Relaxed structures from a DFT study of B on Be's site next to a vacancy of O in BeO (P63mc)

They can include metastable forms, forms that only their symmetry keeps from distorting, and reference structures, such as a clean host or a free molecule. Many lattices were held, and may come from another functional. Learned potentials proposed many of the starting structures, and made any amorphous part.

A supercell with the defect (1 B, 51 Be and 51 O atoms, charge +1), relaxed in r2SCAN:
103
Lattice="2.6907 -9.321 0 -9.4176 2.3303 0 0 -4.6605 -8.7411" pbc="T T T"
Be -2.695 -12.432 -8.73
Be -6.721 -10.1 -8.731
Be -4.044 -10.094 -8.734
Be -5.374 -7.763 -8.734
Be -2.699 -7.763 -8.734
Be -0.001 -7.762 -8.736
Be -6.72 -5.432 -8.734
Be -4.036 -5.447 -8.734
Be -1.346 -5.444 -8.739
O 0.001 -12.418 -7.125
O -6.725 -10.099 -7.087
O -4.034 -10.1 -7.087
O -1.335 -10.103 -7.125
O 1.335 -10.101 -7.125
O -5.383 -7.768 -7.089
O -2.688 -7.769 -7.086
O -0.001 -7.767 -7.094
O -6.729 -5.439 -7.086
O -4.033 -5.437 -7.088
O -1.348 -5.434 -7.094
O -8.071 -3.106 -7.091
O -5.384 -3.11 -7.088
Be -2.691 -10.879 -6.558
Be 0 -10.876 -6.574
Be -6.726 -8.546 -6.559
Be -4.037 -8.546 -6.551
Be -1.342 -8.542 -6.562
Be 1.342 -8.541 -6.562
Be -5.381 -6.215 -6.551
Be -2.69 -6.215 -6.554
Be 0 -6.211 -6.578
Be -6.73 -3.885 -6.553
Be -4.04 -3.884 -6.558
Be -1.343 -3.883 -6.562
Be -8.07 -1.556 -6.553
O 0.001 -10.877 -4.917
O -6.734 -8.541 -4.908
O -4.037 -8.547 -4.9
O -1.335 -8.54 -4.898
O 1.337 -8.537 -4.898
O -5.379 -6.211 -4.9
O -2.678 -6.213 -4.891
O -0.001 -6.214 -4.925
O -6.739 -3.879 -4.89
O -4.036 -3.882 -4.907
O -1.346 -3.894 -4.898
O -8.077 -1.564 -4.89
O -5.377 -1.55 -4.907
Be -1.341 -10.098 -4.374
Be 1.34 -10.095 -4.374
Be -5.382 -7.767 -4.372
Be -2.693 -7.773 -4.372
Be 0 -7.745 -4.403
Be -6.722 -5.438 -4.372
Be -4.03 -5.435 -4.371
Be -1.326 -5.448 -4.4
Be -8.092 -3.118 -4.398
Be -5.382 -3.104 -4.372
Be -2.692 -3.108 -4.374
Be -0.003 -3.101 -4.374
Be -6.727 -0.781 -4.371
O 1.333 -10.072 -2.718
O -5.382 -7.768 -2.718
O -2.693 -7.776 -2.715
O 0.001 -7.638 -2.666
O -1.233 -5.503 -2.665
O -6.719 -5.437 -2.716
O -4.007 -5.44 -2.715
O -8.185 -3.172 -2.664
O -5.398 -3.109 -2.716
O -2.679 -3.121 -2.718
O -0.005 -3.1 -2.717
O -6.742 -0.801 -2.716
O -4.028 -0.761 -2.717
Be -4.047 -8.555 -2.184
Be -1.368 -8.539 -2.17
Be 1.37 -8.531 -2.172
Be -5.367 -6.219 -2.184
Be -2.692 -6.243 -2.17
Be -6.721 -3.908 -2.17
Be -4.034 -3.887 -2.182
Be -1.328 -3.867 -2.172
Be -5.384 -1.555 -2.182
Be -2.69 -1.551 -2.183
Be -8.097 -1.538 -2.172
Be -0.004 -1.539 -2.185
B 0 -6.215 -2.1
O -1.342 -8.539 -0.535
O 1.344 -8.535 -0.537
O -5.38 -6.212 -0.534
O -2.683 -6.217 -0.535
O -6.734 -3.885 -0.535
O -4.037 -3.884 -0.532
O -1.342 -3.89 -0.537
O -8.08 -1.557 -0.537
O -5.381 -1.552 -0.532
O -2.69 -1.555 -0.534
O -0.003 -1.551 -0.535
O -6.726 0.775 -0.534
Be 0 -7.812 -0.018
Be -1.386 -5.415 -0.018
Be 1.385 -5.413 -0.018
Be -8.071 1.555 0

A supercell with the defect (1 B, 51 Be and 51 O atoms, charge +1), relaxed in HSE06:
103
Lattice="2.6907 -9.321 0 -9.4176 2.3303 0 0 -4.6605 -8.7411" pbc="T T T"
Be -2.695 -12.432 -8.73
Be -6.721 -10.1 -8.731
Be -4.043 -10.095 -8.734
Be -5.375 -7.763 -8.734
Be -2.698 -7.764 -8.735
Be -0.001 -7.763 -8.736
Be -6.721 -5.432 -8.734
Be -4.036 -5.447 -8.734
Be -1.347 -5.443 -8.74
O 0.001 -12.418 -7.123
O -6.725 -10.099 -7.086
O -4.034 -10.099 -7.087
O -1.335 -10.102 -7.123
O 1.336 -10.101 -7.124
O -5.383 -7.768 -7.089
O -2.688 -7.769 -7.086
O -0.001 -7.767 -7.094
O -6.729 -5.439 -7.086
O -4.033 -5.437 -7.087
O -1.348 -5.434 -7.094
O -8.071 -3.106 -7.091
O -5.383 -3.11 -7.087
Be -2.691 -10.878 -6.558
Be 0 -10.875 -6.572
Be -6.726 -8.546 -6.559
Be -4.037 -8.546 -6.551
Be -1.343 -8.543 -6.562
Be 1.342 -8.541 -6.562
Be -5.381 -6.215 -6.552
Be -2.69 -6.214 -6.554
Be 0 -6.211 -6.578
Be -6.73 -3.884 -6.553
Be -4.04 -3.884 -6.558
Be -1.343 -3.883 -6.561
Be -8.07 -1.556 -6.553
O 0.001 -10.877 -4.916
O -6.734 -8.541 -4.908
O -4.037 -8.548 -4.9
O -1.335 -8.541 -4.898
O 1.337 -8.537 -4.898
O -5.379 -6.211 -4.9
O -2.678 -6.213 -4.891
O -0.001 -6.214 -4.926
O -6.739 -3.879 -4.89
O -4.036 -3.882 -4.906
O -1.346 -3.894 -4.898
O -8.077 -1.564 -4.89
O -5.377 -1.55 -4.906
Be -1.341 -10.098 -4.373
Be 1.34 -10.095 -4.374
Be -5.382 -7.767 -4.372
Be -2.693 -7.773 -4.372
Be 0 -7.746 -4.403
Be -6.722 -5.438 -4.372
Be -4.03 -5.435 -4.371
Be -1.327 -5.448 -4.401
Be -8.092 -3.118 -4.398
Be -5.382 -3.104 -4.372
Be -2.692 -3.108 -4.373
Be -0.003 -3.101 -4.374
Be -6.727 -0.782 -4.371
O 1.333 -10.071 -2.718
O -5.382 -7.768 -2.718
O -2.693 -7.776 -2.715
O 0.001 -7.633 -2.666
O -1.229 -5.505 -2.665
O -6.719 -5.437 -2.716
O -4.006 -5.44 -2.715
O -8.189 -3.174 -2.664
O -5.399 -3.109 -2.715
O -2.679 -3.121 -2.718
O -0.006 -3.099 -2.717
O -6.743 -0.801 -2.715
O -4.028 -0.76 -2.717
Be -4.047 -8.556 -2.184
Be -1.368 -8.537 -2.17
Be 1.37 -8.529 -2.171
Be -5.367 -6.218 -2.184
Be -2.69 -6.244 -2.17
Be -6.722 -3.908 -2.17
Be -4.034 -3.886 -2.181
Be -1.328 -3.868 -2.171
Be -5.384 -1.554 -2.181
Be -2.69 -1.551 -2.182
Be -8.097 -1.539 -2.171
Be -0.004 -1.538 -2.185
B 0 -6.215 -2.114
O -1.342 -8.539 -0.535
O 1.344 -8.535 -0.537
O -5.38 -6.212 -0.534
O -2.683 -6.218 -0.535
O -6.734 -3.885 -0.535
O -4.037 -3.884 -0.532
O -1.342 -3.89 -0.537
O -8.08 -1.558 -0.537
O -5.382 -1.552 -0.532
O -2.69 -1.555 -0.534
O -0.003 -1.551 -0.535
O -6.726 0.774 -0.534
Be 0 -7.809 -0.017
Be -1.382 -5.417 -0.017
Be 1.381 -5.415 -0.017
Be -8.071 1.555 0

A supercell with the defect (1 B, 51 Be and 51 O atoms, charge +1), relaxed in PBEsol:
103
Lattice="2.6907 -9.321 0 -9.4176 2.3303 0 0 -4.6605 -8.7411" pbc="T T T"
Be -2.695 -12.433 -8.73
Be -6.72 -10.1 -8.731
Be -4.04 -10.095 -8.734
Be -5.378 -7.763 -8.735
Be -2.697 -7.766 -8.734
Be -0.002 -7.762 -8.736
Be -6.723 -5.435 -8.734
Be -4.035 -5.445 -8.734
Be -1.348 -5.44 -8.739
O 0.001 -12.417 -7.123
O -6.724 -10.099 -7.086
O -4.033 -10.1 -7.087
O -1.334 -10.103 -7.123
O 1.335 -10.102 -7.123
O -5.383 -7.768 -7.089
O -2.688 -7.77 -7.086
O -0.001 -7.766 -7.093
O -6.73 -5.439 -7.086
O -4.033 -5.437 -7.088
O -1.348 -5.433 -7.093
O -8.071 -3.106 -7.091
O -5.384 -3.11 -7.088
Be -2.69 -10.878 -6.559
Be 0 -10.875 -6.569
Be -6.727 -8.545 -6.56
Be -4.037 -8.546 -6.552
Be -1.342 -8.544 -6.561
Be 1.342 -8.543 -6.562
Be -5.381 -6.214 -6.552
Be -2.689 -6.215 -6.553
Be 0 -6.21 -6.577
Be -6.73 -3.885 -6.552
Be -4.039 -3.883 -6.559
Be -1.344 -3.882 -6.561
Be -8.07 -1.556 -6.553
O 0.001 -10.877 -4.914
O -6.734 -8.54 -4.909
O -4.037 -8.548 -4.901
O -1.336 -8.541 -4.897
O 1.337 -8.538 -4.898
O -5.379 -6.211 -4.901
O -2.679 -6.214 -4.891
O -0.001 -6.214 -4.924
O -6.738 -3.879 -4.889
O -4.036 -3.882 -4.907
O -1.347 -3.893 -4.898
O -8.077 -1.564 -4.89
O -5.377 -1.55 -4.907
Be -1.341 -10.099 -4.372
Be 1.34 -10.095 -4.373
Be -5.383 -7.767 -4.372
Be -2.694 -7.773 -4.372
Be 0 -7.747 -4.401
Be -6.722 -5.438 -4.372
Be -4.031 -5.435 -4.371
Be -1.328 -5.448 -4.398
Be -8.091 -3.117 -4.396
Be -5.382 -3.104 -4.372
Be -2.692 -3.108 -4.373
Be -0.004 -3.1 -4.374
Be -6.726 -0.781 -4.372
O 1.332 -10.071 -2.718
O -5.381 -7.768 -2.719
O -2.693 -7.777 -2.717
O 0.001 -7.635 -2.666
O -1.231 -5.504 -2.665
O -6.718 -5.437 -2.717
O -4.006 -5.439 -2.716
O -8.187 -3.173 -2.664
O -5.399 -3.109 -2.716
O -2.68 -3.121 -2.718
O -0.006 -3.099 -2.718
O -6.742 -0.802 -2.716
O -4.027 -0.761 -2.717
Be -4.047 -8.556 -2.184
Be -1.367 -8.538 -2.17
Be 1.37 -8.53 -2.171
Be -5.366 -6.218 -2.184
Be -2.691 -6.243 -2.17
Be -6.722 -3.907 -2.17
Be -4.035 -3.886 -2.181
Be -1.329 -3.869 -2.171
Be -5.383 -1.553 -2.181
Be -2.689 -1.553 -2.182
Be -8.097 -1.539 -2.172
Be -0.005 -1.538 -2.185
B 0 -6.215 -2.114
O -1.34 -8.536 -0.536
O 1.343 -8.531 -0.538
O -5.378 -6.212 -0.535
O -2.68 -6.219 -0.536
O -6.737 -3.886 -0.536
O -4.038 -3.884 -0.533
O -1.34 -3.892 -0.538
O -8.083 -1.559 -0.537
O -5.382 -1.552 -0.532
O -2.69 -1.555 -0.534
O -0.004 -1.55 -0.535
O -6.727 0.773 -0.535
Be 0 -7.79 -0.022
Be -1.366 -5.426 -0.021
Be 1.365 -5.424 -0.022
Be -8.071 1.555 0

A supercell with the defect (1 B, 51 Be and 51 O atoms, charge +1), relaxed in RPBE:
103
Lattice="2.6907 -9.321 0 -9.4176 2.3303 0 0 -4.6605 -8.7411" pbc="T T T"
Be -2.695 -12.434 -8.73
Be -6.72 -10.099 -8.731
Be -4.038 -10.095 -8.734
Be -5.379 -7.763 -8.735
Be -2.697 -7.767 -8.734
Be -0.002 -7.762 -8.736
Be -6.724 -5.437 -8.734
Be -4.034 -5.443 -8.734
Be -1.349 -5.438 -8.739
O 0.001 -12.414 -7.127
O -6.724 -10.099 -7.086
O -4.033 -10.1 -7.087
O -1.331 -10.105 -7.127
O 1.332 -10.103 -7.127
O -5.383 -7.768 -7.09
O -2.687 -7.77 -7.086
O -0.001 -7.766 -7.093
O -6.73 -5.44 -7.086
O -4.033 -5.437 -7.088
O -1.348 -5.432 -7.093
O -8.071 -3.106 -7.09
O -5.384 -3.111 -7.087
Be -2.688 -10.878 -6.561
Be 0 -10.876 -6.57
Be -6.728 -8.545 -6.562
Be -4.037 -8.546 -6.553
Be -1.342 -8.545 -6.563
Be 1.341 -8.544 -6.563
Be -5.381 -6.214 -6.553
Be -2.689 -6.215 -6.553
Be -0.001 -6.21 -6.577
Be -6.731 -3.885 -6.552
Be -4.038 -3.882 -6.561
Be -1.344 -3.881 -6.562
Be -8.069 -1.556 -6.552
O 0.001 -10.877 -4.915
O -6.735 -8.54 -4.91
O -4.037 -8.548 -4.901
O -1.335 -8.542 -4.897
O 1.336 -8.538 -4.898
O -5.378 -6.211 -4.902
O -2.678 -6.213 -4.89
O -0.001 -6.214 -4.923
O -6.739 -3.879 -4.888
O -4.035 -3.881 -4.908
O -1.347 -3.894 -4.898
O -8.077 -1.564 -4.889
O -5.376 -1.55 -4.908
Be -1.34 -10.099 -4.373
Be 1.34 -10.095 -4.373
Be -5.383 -7.767 -4.373
Be -2.694 -7.774 -4.372
Be 0 -7.747 -4.4
Be -6.722 -5.439 -4.372
Be -4.03 -5.435 -4.372
Be -1.327 -5.448 -4.397
Be -8.092 -3.117 -4.394
Be -5.381 -3.104 -4.373
Be -2.692 -3.108 -4.373
Be -0.004 -3.1 -4.375
Be -6.726 -0.781 -4.372
O 1.332 -10.071 -2.718
O -5.382 -7.768 -2.72
O -2.693 -7.777 -2.717
O 0.001 -7.638 -2.661
O -1.233 -5.502 -2.66
O -6.718 -5.437 -2.718
O -4.006 -5.439 -2.716
O -8.185 -3.172 -2.658
O -5.398 -3.109 -2.716
O -2.68 -3.121 -2.717
O -0.006 -3.098 -2.719
O -6.742 -0.802 -2.716
O -4.027 -0.761 -2.717
Be -4.047 -8.557 -2.185
Be -1.367 -8.539 -2.17
Be 1.37 -8.53 -2.171
Be -5.366 -6.218 -2.185
Be -2.691 -6.244 -2.17
Be -6.721 -3.907 -2.17
Be -4.035 -3.886 -2.181
Be -1.329 -3.868 -2.171
Be -5.383 -1.554 -2.181
Be -2.689 -1.553 -2.182
Be -8.097 -1.539 -2.172
Be -0.005 -1.538 -2.185
B 0 -6.215 -2.096
O -1.339 -8.533 -0.536
O 1.343 -8.528 -0.537
O -5.377 -6.212 -0.535
O -2.677 -6.22 -0.536
O -6.74 -3.886 -0.536
O -4.038 -3.885 -0.533
O -1.338 -3.894 -0.537
O -8.085 -1.562 -0.537
O -5.382 -1.551 -0.532
O -2.689 -1.555 -0.534
O -0.004 -1.549 -0.535
O -6.727 0.772 -0.535
Be 0 -7.78 -0.027
Be -1.358 -5.431 -0.027
Be 1.356 -5.429 -0.027
Be -8.071 1.555 0
